Task: estimate the r2SCAN+SOC result for Hg5S2Se2Te in C2/m, no. 12 (remark: doubtful: it includes the strain energy of another functional's geometry).
Answer: ΔH_f -0.11 eV atom⁻¹